Computed values

Compound; Symmetry; System; Theory; Remark; Result
In₆PSb₅; C222, #21; at 0.5 GPa; r²SCAN; without LO-TO splitting; ω_max(Γ) 290 cm^-1
Ca4N2ClI; P-6m2; -; LDA; -; min. optical phonon freq. at Γ (imag. as negative) 69.29 cm^-1
SrZn2Al2; I4/mmm; -; r²SCAN; -; "density of states within about 0.2 eV of the Fermi energy 0.342 states/eV per atom; intraband plasma frequency ω_p (isotropic average) 6.011 eV; Drude ħω_p (ab-plane component) 6.220 eV; intraband plasma energy for polarisation parallel to the c axis 5.571 eV; direction-averaged ρλ 12.68 10⁻¹⁶ Ω m²; basal-plane resistivity scaling figure of merit (ρ_0λ) 11.81 10⁻¹⁶ Ω m²"
Cd₅Pt; Cmmm, #65; -; HSE06; -; theoretical energy gap 0.00 eV
Al₂Fe₃In; P4/mmm, #123; -; PBEsol; -; atomic volume 13.0 A^3/atom
AsCl₃FRb; P1, #1; -; PBEsol; -; bulk elastic modulus 9 GPa
Mg₅SSe₄; I4/mmm, #139; -; CAM-B3LYP; doubtful: the k-mesh, or the interpolation on it, may be too coarse; theoretical lowest direct band-gap energy E_dir 6.390 eV
BiLaNi; P6₃/mmc, #194; -; PET-OMat-S (machine-learned potential); -; min. optical phonon freq. at Γ (imag. as negative) -48.80 cm^-1
InGaSSe; Pmn21; -; PBEsol; -; θ_D from elastic constants 239.6 K
AsCs₂Mg₂P; P4mm, #99; -; DSH; -; theoretical energy gap 2.24 eV
Si₂Ta₃W; Fmm2, #42; -; r²SCAN; -; "a-axis length 5.037 Å; length of lattice vector b 8.597 Å; lattice parameter c 8.647 Å; ρ_calc 13.89 g/cc; average nearest-neighbor distance 2.576 Å"
BaClO₂Y; P4mm, #99; -; PBEsol; -; "single-crystal elastic constant C33 44.86 GPa; single-crystal elastic constant C44 11.23 GPa; Voigt-Reuss-Hill Poisson ratio ν_VRH 0.322; longitudinal acoustic velocity (polycrystalline average) 4.173 km s⁻¹; shear sound speed (polycrystalline) 2.138 km s⁻¹; θ_D from elastic constants 252.8 K"
BeS₂Zn; P4̄m2, #115; -; PBEsol; -; θ_D from elastic constants 476.4 K
Pb7S5SeTe; R3m; -; r²SCAN; -; bulk elastic modulus 54 GPa
AuBe₂; Fd3̄m, #227; -; SCAN; -; density of states within about 0.2 eV of the Fermi energy 0.119 states/eV per atom
GeHf₂; I4/mcm, #140; -2% (001) biaxial strain; PBEsol; -; "density of states within about 0.2 eV of the Fermi energy 0.455 states/eV per atom; ⟨σ_∥⟩ (tension positive) -6.375 GPa"